First-principles data

crystal & space group & method & elastic shear modulus [GPa] & elastic modulus [GPa] & negative ratio of transverse to axial strain & theoretical density [g/cm^3] & bulk modulus of elasticity [GPa] & universal anisotropy index A^U \\
\hline
Sr2RhIr & Amm2 & DFT (r2SCAN) & 24.0 & 63.3 & 0.32 & 7.05 & 54.2 & 1.2 \\
Zr3Mn2Cu & P4/mmm & DFT (r2SCAN) & 38.0 & 100 & 0.32 & 6.69 & 91.6 & 1.3 \\